Calculated properties

Q: What does optB88-vdW//r²SCAN+rVV10 give for the reaction [C3H8N]* + HfCp(NMe2)3 → NMe2* + [C3H8N]Hf(C5H5)(NMe2)2* (HfCp(NMe2)3 = (cyclopentadienyl)tris(dimethylamido)hafnium) at a full inhibitor layer of trimethylamine (bound by NMe3 → C3H8N* + ½ H2; 3.2 per nm²), less one molecule per cell, on bare ruthenium(0001) (simulation cell cross-section 1.57 nm²) (remark: not checked against measurements; an unconfirmed saddle)?
A: The transition-state level, with the zero of energy at the separated reactants is 0.78 eV and the activation energy from the adsorbed state is 1.97 eV.

Task: estimate the rev-vdW-DF2 on r²SCAN+rVV10 geometries result for the reaction Hf-N + H2O → Hf-OH + H-N of one molecule with one Hf-N bond in amorphous-phase Hf$_2$Si$_2$O$_5$N$_2$ (one 2.01 Å bond chosen for a low-energy saddle point, first shell 3 O + 2 N around the attacked Hf and 4 Hf around the leaving N, whose remaining bonds make angles of 96°, 103° and 151° with that bond) (remark: barely checked against measurements; a learned potential made the glass; other bonds change too; probably about 0.2 eV too low, to judge by coupled cluster on molecules; the search is unsure in glasses with a metal; the attacked bond doesn't fully break).
Answer: energy of the activated complex relative to the free gas and the bare glass -0.53 eV and barrier to reaction from the molecule's energetically most favourable state beside the bond 0.15 eV

Q: What does RPBE//r²SCAN+rVV10 give for the etch step I(g) → I (on the site's own Ge), with the surface's Ge-I parted (the first reaction of I• near the Ge-Si back bond of (*Si)GeI3) on Si(111) terminated with one H per outermost Si atom (1.15 nm^2 surface supercell) (remark: r2SCAN+rVV10 missed its lab check on barriers; a barrierless path may exist; another bond may react more easily; semilocal DFT tends to lower or remove radicals' barriers; without the halogen atom's spin-orbit coupling)?
A: The relative energy of the transition state, with the separated reactants as zero is 0.57 eV.

Task: estimate the r²SCAN+rVV10 result for the reaction Si-O + HF → Si-F + H-O of one molecule with one Si-O bond in densified a-SiO$_2$ (attack at the Si of one SiO4 unit, 1.62 Å bond taken as typical, leaving O shared by 2 Si with a bridging angle of 139°) (remark: barely checked against measurements; the glass is a bond-switching model; probably about 0.2 eV too low, to judge by coupled cluster on molecules; the attacked bond doesn't fully break).
Answer: energy of the activated complex relative to the free gas and the bare glass 1.03 eV and barrier to reaction from the molecule's energetically most favourable state beside the bond 1.11 eV

Task: estimate the rev-vdW-DF2//r²SCAN+rVV10 result for the reaction SiMe3(NMe2) → C5H14NSi* + H* (by C-H scission; SiMe3(NMe2) = (dimethylamino)trimethylsilane) on disordered RuO$_2$/Ru(0001) with 3.8 OH nm⁻², a stand-in for ruthenium's native oxide (simulation cell cross-section 1.57 nm²) (remark: r2SCAN+rVV10 missed its lab check on barriers; its electronic state is in doubt; one patch of a glass that a learned potential made).
Answer: transition-state level, with the zero of energy at the separated reactants -0.15 eV

Q: What does rev-vdW-DF2//r²SCAN+rVV10 give for the reaction RuO4 → RuO4* (between the inhibitors) at a full inhibitor layer of butanoic acid (bound by nPrCOOH → C4H7O2* + ½ H2; 6.1 per nm²) on bare Cu(111) (1.48 nm² cell) (remark: not checked against measurements; the inhibitors move aside, over an unknown barrier; the top may be a constrained point on the way into the layer)?
A: The transition-state level, with the zero of energy at the separated reactants is 1.30 eV.

Task: estimate the r²SCAN+rVV10 result for the reaction Hf(NMe2)4 → Hf(NMe2)3* + NMe2* (Hf(NMe2)4 = tetrakis(dimethylamido)hafnium) at a full inhibitor layer of butanethiol (bound by BuSH → C4H9S* + ½ H2; 6.1 per nm²), less one molecule per cell, on bare cobalt(0001) (simulation cell cross-section 1.47 nm²) (remark: not checked against measurements; a structure isn't fully relaxed; a surface atom is drawn up, over an unknown barrier; from a constrained structure, not a true saddle).
Answer: transition-state level, with the zero of energy at the separated reactants 3.69 eV and activation energy from the adsorbed state 4.31 eV

Task: estimate the HSE06-D3(BJ)//r²SCAN+rVV10 result for the reaction O-H* + MoO2Cl2 → O-MoO2Cl* + HCl at a full inhibitor layer of butyl(dimethylamino)dimethylsilane (bound by SiMe2(nBu)(NMe2) + H* → SiC6H15* + C2H7N; 2.7 per nm²), less one molecule per cell, on amorphous Al$_2$O$_3$ with 7.2 OH/nm² (simulation cell cross-section 1.11 nm²) (remark: not checked against measurements; one patch of a glass that a learned potential made; the reference layer relaxed to a lower form; the slab has a lower form).
Answer: transition-state level, with the zero of energy at the separated reactants -0.28 eV, activation energy from the adsorbed state 0.87 eV, energy of the adsorbed products relative to the separated reactants -0.82 eV and overall reaction energy, separated reactants to separated products -0.58 eV

Q: What does rev-vdW-DF2//r²SCAN+rVV10 give for the reaction [C4H9O3P]H* + Ru(EtCp)2 → [C4H9O3P]Ru(EtCp)* + EtCpH (Ru(EtCp)2 = bis(ethylcyclopentadienyl)ruthenium) at a full inhibitor layer of butylphosphonic acid (bound by BuPO3H2 + OH* → PC4H10O3* + H2O; 4.7 per nm²) on amorphous Ta$_2$O$_5$ with 4.7 OH/nm² (simulation cell cross-section 1.27 nm²) (remark: not checked against measurements; from a constrained structure, not a true saddle; one patch of a glass that a learned potential made; the slab has a lower form)?
A: The transition-state level, with the zero of energy at the separated reactants is 5.53 eV and the activation energy from the adsorbed state is 6.15 eV.

Q: What does rev-vdW-DF2//r²SCAN+rVV10 give for the reaction MoO2Cl2 → MoO2Cl* + Cl* at a full inhibitor layer of pyrrole (bound by pyrrole → C4H4N* + ½ H2; 4.6 per nm²) on bare Mo(110) (1.54 nm² cell) (remark: not checked against measurements; the inhibitors move aside, over an unknown barrier; the top may be a constrained point on the way into the layer)?
A: The transition-state level, with the zero of energy at the separated reactants is -0.42 eV.

Q: What does rev-vdW-DF2//r²SCAN+rVV10 give for the reaction O-H* + Ru(EtCp)2 → O-Ru(EtCp)* + EtCpH (Ru(EtCp)2 = bis(ethylcyclopentadienyl)ruthenium) at a full inhibitor layer of (dimethylamino)trimethylsilane (bound by SiMe3(NMe2) + H* → SiC3H9* + C2H7N; 3.4 per nm²) on amorphous InGaZnO$_4$ with 6.9 OH/nm² (simulation cell cross-section 1.16 nm²) (remark: not checked against measurements; from a constrained structure, not a true saddle; one patch of a glass that a learned potential made; the slab has a lower form)?
A: The transition-state level, with the zero of energy at the separated reactants is 4.53 eV and the E$_{TS}$(inhibited) − E$_{TS}$(uninhibited), each at its best site is 3.82 eV.

Q: What does r²SCAN+rVV10 give for the reaction [C5H4N]* + Ru(tmm)(CO)3 → [C5H4N]Ru(tmm)(CO)2* + CO (Ru(tmm)(CO)3 = tricarbonyl(trimethylenemethane)ruthenium) at a full inhibitor layer of pyridine (bound by pyridine → C5H4N* + ½ H2; 4.7 per nm²), less one molecule per cell, on bare W(110) (1.48 nm² cell) (remark: not checked against measurements; a structure isn't fully relaxed; from a constrained structure, not a true saddle; the true top may be higher)?
A: The transition-state level, with the zero of energy at the separated reactants is 0.43 eV and the activation energy from the adsorbed state is 1.28 eV.

Q: What does r²SCAN+rVV10 give for the reaction Si-O + H2O → Si-OH + H-O of one molecule with one Si-O bond in phosphosilicate glass with one P to eight Si (modelled as Si32P4O74) (at one 1.62 Å bond picked as typical, with the attacked Si bonded to 4 O, and the leaving O to 2 Si at an angle of 137° to the bond) (remark: barely checked against measurements; the glass is a bond-switching model; probably about 0.2 eV too low, to judge by coupled cluster on molecules; includes a lasting rearrangement of the glass)?
A: The energy of the activated complex relative to the free gas and the bare glass is 1.35 eV.

Q: What does HSE06-D3(BJ)//r²SCAN+rVV10 give for the reaction O-H* + Zr(NMe2)4 → O-Zr(NMe2)3* + HNMe2 (Zr(NMe2)4 = tetrakis(dimethylamido)zirconium) at a full inhibitor layer of bis(dimethylamino)dimethylsilane (bound by SiMe2(NMe2)2 + H* → SiC4H12N* + C2H7N; 2.3 per nm²), less one molecule per cell, on hydroxylated m-ZrO$_2$(-111) surface (4.5 bridging OH/nm²) (simulation cell cross-section 1.33 nm²) (remark: not checked against measurements)?
A: The transition-state level, with the zero of energy at the separated reactants is -1.73 eV, the activation energy from the adsorbed state is 0.46 eV, the E$_{TS}$(inhibited) − E$_{TS}$(uninhibited), each at its best site is 1.07 eV, the energy of the adsorbed products relative to the separated reactants is -2.35 eV and the overall reaction energy, separated reactants to separated products is -2.83 eV.

Task: estimate the r²SCAN+rVV10 result for the reaction [C6H15O3Si]* + MoO2Cl2 → Cl* + [C6H15O3Si]MoO2Cl* at a full inhibitor layer of trimethoxy(propyl)silane (bound by Si(nPr)(OMe)3 → SiC6H15O3* + ½ H2; 1.8 per nm²) on bare Pt(111) (1.67 nm² cell) (remark: not checked against measurements; the top may be a constrained point on the way into the layer).
Answer: transition-state level, with the zero of energy at the separated reactants -0.40 eV

Task: estimate the PBE0-D3(BJ) on r²SCAN+rVV10 geometries result for the reaction Si-Si + H2O → Si-OH + H-Si of one molecule with one Si-Si bond in amorphous SiOₓ with x = 1.75 (modelled as Si40O70) (mean over 3 typical bonds) (remark: barely checked against measurements; the glass is a bond-switching model; probably about 0.2 eV too low, to judge by coupled cluster on molecules; many such bonds gave no path).
Answer: energy of the activated complex relative to the free gas and the bare glass 1.87 eV and barrier to reaction from the molecule's energetically most favourable state beside the bond 2.09 eV

Task: estimate the HSE06-D3(BJ)//r²SCAN+rVV10 result for the reaction O-H* + TiCl4 → O-TiCl3* + HCl at a full inhibitor layer of bis(dimethylamino)dimethylsilane (bound by SiMe2(NMe2)2 + H* → SiC4H12N* + C2H7N; 2.0 per nm²) on amorphous TiO$_2$ with 4.1 OH/nm² (simulation cell cross-section 1.46 nm²) (remark: not checked against measurements; from a constrained structure, not a true saddle; one patch of a glass that a learned potential made; the products lie above the transition state).
Answer: transition-state level, with the zero of energy at the separated reactants -0.40 eV and E$_{TS}$(inhibited) − E$_{TS}$(uninhibited), each at its best site 0.90 eV

Task: estimate the r²SCAN+rVV10 result for the reaction Hf(NEtMe)4 → Hf(NEtMe)3* + NEtMe* (with further changes of bonds; Hf(NEtMe)4 = tetrakis(ethylmethylamido)hafnium) on wurtzite-type CoO(0001) surface with a bridging OH coverage of 5.7 nm⁻² (model of the native oxide of Co) (simulation cell cross-section 1.40 nm²) (remark: this method missed its lab check on barriers; a higher saddle may lie on the way).
Answer: transition-state level, with the zero of energy at the separated reactants -1.55 eV

Q: What does HSE06-D3(BJ)//r²SCAN+rVV10 give for the reaction Ru(dmbd)(CO)3 → Ru(dmbd)(CO)2* + CO (Ru(dmbd)(CO)3 = tricarbonyl(2,3-dimethylbutadiene)ruthenium) at a full inhibitor layer of acetic acid (bound by AcOH + NH2* → C2H3O2* + NH3; 4.3 per nm²) on amorphous Si$_3$N$_4$ film surface with NH$_2$ and NH site densities of 4.3 and 4.3 nm⁻², respectively (simulation cell cross-section 1.16 nm²) (remark: not checked against measurements; a spectator ligand has slipped on or left its metal; its edge-sharing tetrahedra may be unusually reactive; one patch of a glass that a learned potential made; the slab has a lower form)?
A: The transition-state level, with the zero of energy at the separated reactants is 2.02 eV, the activation energy from the adsorbed state is 2.73 eV, the E$_{TS}$(inhibited) − E$_{TS}$(uninhibited), each at its best site is 0.98 eV and the energy of the adsorbed products relative to the separated reactants is 1.81 eV.

Task: estimate the optB88-vdW//r²SCAN+rVV10 result for the reaction O-H* + Hf(NMe2)4 → O-Hf(NMe2)3* + HNMe2 (Hf(NMe2)4 = tetrakis(dimethylamido)hafnium) at a full inhibitor layer of bis(dimethylamino)dimethylsilane (bound by SiMe2(NMe2)2 + 2 H* → SiC4H13N* + C2H7N; 2.0 per nm²), less one molecule per cell, on amorphous WO$_3$ with an OH density of 4.1 nm⁻², as a model of native W oxide (simulation cell cross-section 1.46 nm²) (remark: not checked against measurements; from a constrained structure, not a true saddle; one patch of a glass that a learned potential made; the true top may be higher).
Answer: transition-state level, with the zero of energy at the separated reactants -0.23 eV, activation energy from the adsorbed state 0.98 eV and E$_{TS}$(inhibited) − E$_{TS}$(uninhibited), each at its best site 1.23 eV

Task: estimate the PBE0-D3(BJ) on r²SCAN+rVV10 geometries result for the reaction Si-O + H2O → Si-OH + H-O of one molecule with one Si-O bond in amorphous-phase HfSiO$_4$ (mean of representative bonds, n = 3) (remark: barely checked against measurements; a learned potential made the glass; probably about 0.2 eV too low, to judge by coupled cluster on molecules; the search is unsure in glasses with a metal; at some sites the attacked bond doesn't fully break).
Answer: energy of the activated complex relative to the free gas and the bare glass 1.45 eV

Q: What does optB88-vdW//r²SCAN+rVV10 give for the reaction Mo(NtBu)2(NMe2)2 → Mo(NtBu)2(NMe2)* + NMe2* (Mo(NtBu)2(NMe2)2 = bis(tert-butylimido)bis(dimethylamido)molybdenum) at a full inhibitor layer of butanethiol (bound by BuSH → C4H9S* + ½ H2; 5.6 per nm²) on clean TiN (100) facet (simulation cell cross-section 1.78 nm²) (remark: not checked against measurements; a surface atom is drawn up, over an unknown barrier; from a constrained structure, not a true saddle; its electronic state is in doubt; the reference layer relaxed to a lower form)?
A: The transition-state level, with the zero of energy at the separated reactants is 5.30 eV, the activation energy from the adsorbed state is 6.13 eV and the E$_{TS}$(inhibited) − E$_{TS}$(uninhibited), each at its best site is 7.93 eV.

Task: estimate the r²SCAN+rVV10 result for the reaction Si-OH + H2O → Si-OH + H2O of one molecule with one Si-OH bond in SiO$_2$ glass with six Si atoms per OH group (represented by Si$_{36}$O$_{75}$H$_6$) (lowest-lying among such bonds considered) (remark: barely checked against measurements; the glass is a bond-switching model; probably about 0.2 eV too low, to judge by coupled cluster on molecules).
Answer: energy of the activated complex relative to the free gas and the bare glass 0.61 eV

Q: What does r²SCAN+rVV10 give for the reaction O-H* + HfCp(NMe2)3 → O-Hf(C5H5)(NMe2)2* + HNMe2 (HfCp(NMe2)3 = (cyclopentadienyl)tris(dimethylamido)hafnium) at a full inhibitor layer of methanesulfonic acid (bound by MeSO3H + OH* → CH3SO3* + H2O; 4.2 per nm²) on amorphous HfO$_2$ with 6.7 OH/nm² (simulation cell cross-section 1.19 nm²) (remark: not checked against measurements; a higher saddle may lie on the way; an unconfirmed saddle; one patch of a glass that a learned potential made)?
A: The transition-state level, with the zero of energy at the separated reactants is 1.85 eV, the activation energy from the adsorbed state is 2.62 eV and the E$_{TS}$(inhibited) − E$_{TS}$(uninhibited), each at its best site is 3.58 eV.

Task: estimate the r²SCAN on r²SCAN+rVV10 geometries result for the reaction S-S + HF → S-F + H-S of one molecule with one S-S bond in amorphous-phase GeS$_2$ (at one 2.05 Å bond picked as typical, with the attacked S bonded to 1 S and 1 Ge, and the leaving S to 2 S at an angle of 107° to the bond) (remark: barely checked against measurements; a learned potential made the glass; other bonds change too; probably about 0.2 eV too low, to judge by coupled cluster on molecules; the highest of 2 saddles; a higher saddle may lie on the way).
Answer: energy of the activated complex relative to the free gas and the bare glass 2.44 eV and barrier to reaction from the molecule's energetically most favourable state beside the bond 2.66 eV